Computed values

the Bethe-Salpeter equation for an X-ray absorption spectrum (on r²SCAN's bands) run on CAsOF7 in No. 14 finished: BSE absorption cross-section at the first C K-edge peak = 9.80 Mb